Simulation summary

| Crystal | Space group | System | Functional | Remark | Result | experimental value |
|---|---|---|---|---|---|---|
| ordered Al0.125Sc0.875N | R-3m, #166 | - | SevenNet-0 (machine-learned potential) | - | G_Hill 101.8 GPa; Young's modulus (Voigt–Reuss–Hill average) 259.8 GPa; single-crystal elastic constant C11 326.4 GPa; single-crystal elastic constant C12 131.2 GPa; single-crystal elastic constant C13 116.3 GPa; single-crystal elastic constant C33 361.4 GPa | - |
| Rb3CoH6 | Fm-3m, #225 | - | PBEsol | - | G_Hill 15.71 GPa; Young's modulus (Voigt–Reuss–Hill average) 39.11 GPa; single-crystal elastic constant C11 51.65 GPa; single-crystal elastic constant C12 12.54 GPa; single-crystal elastic constant C44 13.56 GPa | - |
| LiCd2GaTe4 | I-42m, #121 | fixed LiCd2InTe4 cell | r2SCAN | - | G_Hill 14.58 GPa; Young's modulus (Voigt–Reuss–Hill average) 37.27 GPa; single-crystal elastic constant C11 39.66 GPa; single-crystal elastic constant C12 20.40 GPa; single-crystal elastic constant C13 22.36 GPa | - |
| Ag3Cd2SbO6 | C2/m | on the lattice of Ag3Cd2BiO6 | r2SCAN | - | G_Hill 29.06 GPa; Young's modulus (Voigt–Reuss–Hill average) 78.75 GPa; Poisson's ratio from the Hill-averaged bulk and shear moduli 0.355; longitudinal sound speed in the polycrystalline material 4.373 km/s; transverse elastic wave velocity in the polycrystal 2.074 km/s | - |
| In2AlNAs2 | Imm2 | - | PET-OMat-S (machine-learned potential) | - | G_Hill 13.35 GPa; Young's modulus (Voigt–Reuss–Hill average) 37.73 GPa; Poisson's ratio from the Hill-averaged bulk and shear moduli 0.413; hardness (Vickers, empirical estimate) 2.016 GPa; longitudinal sound speed in the polycrystalline material 4.123 km/s; transverse elastic wave velocity in the polycrystal 1.585 km/s | - |
| TiVMoGa4 | I-4m2, #119 | - | PET-OMAD-S (machine-learned potential) | - | G_Hill 84.86 GPa; Young's modulus (Voigt–Reuss–Hill average) 212.1 GPa; single-crystal elastic constant C11 237.6 GPa; single-crystal elastic constant C12 114.5 GPa; single-crystal elastic constant C13 78.97 GPa; single-crystal elastic constant C33 250.8 GPa | - |
| ZrGeSeTe3 | Cmc21, #36 | - | PET-OMat-S+D3(BJ) (machine-learned potential) | - | G_Hill 21.24 GPa; Young's modulus (Voigt–Reuss–Hill average) 52.48 GPa; Poisson's ratio from the Hill-averaged bulk and shear moduli 0.235 | - |
| Ti4FeCu3 | P4/mmm | - | SevenNet-0 (machine-learned potential) | doubtful: it relaxed to a cell whose proportions differ from the given one's by over 8% | G_Hill 22.07 GPa; Young's modulus (Voigt–Reuss–Hill average) 62.18 GPa; single-crystal elastic constant C11 145.2 GPa; single-crystal elastic constant C12 116.1 GPa; single-crystal elastic constant C13 104.3 GPa; single-crystal elastic constant C33 111.3 GPa | - |
| Cd2HgO3 | Imm2 | - | GAM | - | G_Hill 18.89 GPa; Young's modulus (Voigt–Reuss–Hill average) 52.51 GPa; Poisson's ratio from the Hill-averaged bulk and shear moduli 0.390; longitudinal sound speed in the polycrystalline material 3.821 km/s; transverse elastic wave velocity in the polycrystal 1.621 km/s; ΘD (elastic) 207.3 K | - |
| Ti3MoRu3Co | P4mm, #99 | - | PBEsol | - | G_Hill 92.10 GPa; Young's modulus (Voigt–Reuss–Hill average) 244.1 GPa; single-crystal elastic constant C11 367.0 GPa; single-crystal elastic constant C12 120.9 GPa; single-crystal elastic constant C13 197.0 GPa; single-crystal elastic constant C33 332.7 GPa | - |
| Ba2AlTaO6 | Fm-3m, #225 | - | PBEsol | - | G_Hill 105.1 GPa; Young's modulus (Voigt–Reuss–Hill average) 262.9 GPa; Poisson's ratio from the Hill-averaged bulk and shear moduli 0.251; longitudinal sound speed in the polycrystalline material 6.419 km/s; transverse elastic wave velocity in the polycrystal 3.700 km/s | - |
| Ti2ZrMoS8 | P2/m, #10 | - | r2SCAN+rVV10 | doubtful | G_Hill 25.12 GPa; Young's modulus (Voigt–Reuss–Hill average) 62.04 GPa; Poisson's ratio from the Hill-averaged bulk and shear moduli 0.235 | - |
| Co3Mn | P-6m2, #187 | - | SevenNet-0 (machine-learned potential) | - | G_Hill 94.52 GPa; Young's modulus (Voigt–Reuss–Hill average) 246.4 GPa; single-crystal elastic constant C11 411.9 GPa; single-crystal elastic constant C12 240.4 GPa; single-crystal elastic constant C13 88.24 GPa; single-crystal elastic constant C33 298.6 GPa | - |
| Ca3SiO5 | I4/mcm, #140 | - | rigid-ion Morse (force field) | - | G_Hill 54.61 GPa; Young's modulus (Voigt–Reuss–Hill average) 138.0 GPa; single-crystal elastic constant C11 150.9 GPa; single-crystal elastic constant C12 56.11 GPa; single-crystal elastic constant C13 74.17 GPa; single-crystal elastic constant C33 169.0 GPa | Ca3SiO5 (phase not stated): Young's modulus 135 GPa |
| Co4AgFe | Pmm2 | - | PBEsol | - | G_Hill 77.06 GPa; Young's modulus (Voigt–Reuss–Hill average) 203.8 GPa; Poisson's ratio from the Hill-averaged bulk and shear moduli 0.322; longitudinal sound speed in the polycrystalline material 5.576 km/s; transverse elastic wave velocity in the polycrystal 2.856 km/s; ΘD (elastic) 419.5 K | - |
| ordered Zn0.8Hg0.2O | I4/m, #87 | - | SevenNet-0 (machine-learned potential) | - | G_Hill 33.65 GPa; Young's modulus (Voigt–Reuss–Hill average) 92.68 GPa; single-crystal elastic constant C11 143.5 GPa; single-crystal elastic constant C12 99.28 GPa; single-crystal elastic constant C13 160.1 GPa; single-crystal elastic constant C33 261.0 GPa | - |
| AgCuHgSnS4 | I-4, #82 | - | PET-OMAD-S (machine-learned potential) | - | G_Hill 15.92 GPa; Young's modulus (Voigt–Reuss–Hill average) 44.13 GPa; single-crystal elastic constant C11 77.45 GPa; single-crystal elastic constant C12 60.90 GPa; single-crystal elastic constant C13 57.77 GPa; single-crystal elastic constant C33 74.70 GPa | - |
| Fe6CoAl | P4/mmm, #123 | - | EAM (force field) | - | G_Hill 75.52 GPa; Young's modulus (Voigt–Reuss–Hill average) 196.6 GPa; single-crystal elastic constant C11 292.5 GPa; single-crystal elastic constant C12 74.52 GPa; single-crystal elastic constant C13 133.8 GPa; single-crystal elastic constant C33 215.6 GPa | - |
| AgCr4MnSe8 | F-43m, #216 | - | PET-OMat-S (machine-learned potential) | - | G_Hill 22.34 GPa; Young's modulus (Voigt–Reuss–Hill average) 60.38 GPa; single-crystal elastic constant C11 90.30 GPa; single-crystal elastic constant C12 56.45 GPa; single-crystal elastic constant C44 26.90 GPa; Poisson's ratio from the Hill-averaged bulk and shear moduli 0.351 | - |
| AuCuBr6 | P3, #143 | - | PET-OMAD-S (machine-learned potential) | - | G_Hill 8.63 GPa; Young's modulus (Voigt–Reuss–Hill average) 22.98 GPa; Γ-point frequency of the computational cell's topmost phonon branch 205.3 1/cm; ΔE vs. R-3 order 7.892 meV per atom; Poisson's ratio from the Hill-averaged bulk and shear moduli 0.332; longitudinal sound speed in the polycrystalline material 2.412 km/s | - |
| In4PAs2Sb | P-4m2 | - | MACE-MPA-0 (machine-learned potential) | - | G_Hill 20.47 GPa; Young's modulus (Voigt–Reuss–Hill average) 54.25 GPa; single-crystal elastic constant C11 84.88 GPa; single-crystal elastic constant C12 26.69 GPa; single-crystal elastic constant C13 43.97 GPa; single-crystal elastic constant C33 65.91 GPa | - |
| Ti2Ni4AlGa | P4/mmm | - | PET-OMat-S (machine-learned potential) | - | G_Hill 44.76 GPa; Young's modulus (Voigt–Reuss–Hill average) 122.7 GPa; single-crystal elastic constant C11 242.2 GPa; single-crystal elastic constant C12 93.30 GPa; single-crystal elastic constant C13 147.9 GPa; single-crystal elastic constant C33 168.0 GPa | - |
| In5Ga2As7 | R3m | - | MACE-MPA-0 (machine-learned potential) | - | G_Hill 21.93 GPa; Young's modulus (Voigt–Reuss–Hill average) 57.77 GPa; single-crystal elastic constant C11 87.64 GPa; single-crystal elastic constant C12 37.43 GPa; single-crystal elastic constant C13 31.24 GPa; single-crystal elastic constant C33 98.40 GPa | - |
| InZrSc5Sn | Amm2, #38 | - | MACE-MPA-0 (machine-learned potential) | - | G_Hill 41.77 GPa; Young's modulus (Voigt–Reuss–Hill average) 103.3 GPa; Poisson's ratio from the Hill-averaged bulk and shear moduli 0.237; longitudinal sound speed in the polycrystalline material 4.922 km/s; transverse elastic wave velocity in the polycrystal 2.891 km/s; ΘD (elastic) 336.4 K | - |
| Sc2Hf6AsP3 | Amm2 | - | PET-OMAD-S (machine-learned potential) | - | G_Hill 62.08 GPa; Young's modulus (Voigt–Reuss–Hill average) 160.2 GPa; Poisson's ratio from the Hill-averaged bulk and shear moduli 0.291; longitudinal sound speed in the polycrystalline material 4.537 km/s; transverse elastic wave velocity in the polycrystal 2.465 km/s; ΘD (elastic) 312.4 K | - |
| AgIn5 | I4/mcm, #140 | - | SevenNet-l3i5 (machine-learned potential) | - | G_Hill 4.07 GPa; Young's modulus (Voigt–Reuss–Hill average) 11.80 GPa; single-crystal elastic constant C11 44.05 GPa; single-crystal elastic constant C12 33.57 GPa; single-crystal elastic constant C13 35.38 GPa; single-crystal elastic constant C33 43.45 GPa | - |
| Sn3Ge12Pb | P3m1, #156 | - | MACE-MPA-0 (machine-learned potential) | - | G_Hill 26.27 GPa; Young's modulus (Voigt–Reuss–Hill average) 68.38 GPa; single-crystal elastic constant C11 92.85 GPa; single-crystal elastic constant C12 42.71 GPa; single-crystal elastic constant C13 34.11 GPa; single-crystal elastic constant C33 109.5 GPa | - |
| MnFe4PdCo2 | Pmmm, #47 | - | MACE-MPA-0 (machine-learned potential) | - | G_Hill 63.32 GPa; Young's modulus (Voigt–Reuss–Hill average) 168.2 GPa; Poisson's ratio from the Hill-averaged bulk and shear moduli 0.328; longitudinal sound speed in the polycrystalline material 5.418 km/s; transverse elastic wave velocity in the polycrystal 2.739 km/s; ΘD (elastic) 395.4 K | - |
| MgMnCoPt | P-43m, #215 | - | MACE-MPA-0 (machine-learned potential) | - | G_Hill 51.64 GPa; Young's modulus (Voigt–Reuss–Hill average) 138.0 GPa; Γ-point frequency of the computational cell's topmost phonon branch 334.1 1/cm; ΔE vs. F-43m order 2.139 meV per atom; Poisson's ratio from the Hill-averaged bulk and shear moduli 0.337 | - |
| ZrMnRhGe | F-43m, #216 | fixed TiMnRhGe cell | PBEsol | - | G_Hill 119.6 GPa; Young's modulus (Voigt–Reuss–Hill average) 319.2 GPa; single-crystal elastic constant C11 486.6 GPa; single-crystal elastic constant C12 239.2 GPa; single-crystal elastic constant C44 116.9 GPa | - |
| WRu6 | Immm, #71 | - | PET-OMAD-S (machine-learned potential) | - | G_Hill 134.0 GPa; Young's modulus (Voigt–Reuss–Hill average) 351.5 GPa; Poisson's ratio from the Hill-averaged bulk and shear moduli 0.311; longitudinal sound speed in the polycrystalline material 6.015 km/s; transverse elastic wave velocity in the polycrystal 3.148 km/s; ΘD (elastic) 436.4 K | - |
| HgSnAs | C2 | - | PET-OMat-S (machine-learned potential) | - | G_Hill 7.24 GPa; Young's modulus (Voigt–Reuss–Hill average) 20.05 GPa; Poisson's ratio from the Hill-averaged bulk and shear moduli 0.385; longitudinal sound speed in the polycrystalline material 2.255 km/s; transverse elastic wave velocity in the polycrystal 0.976 km/s; ΘD (elastic) 107.2 K | - |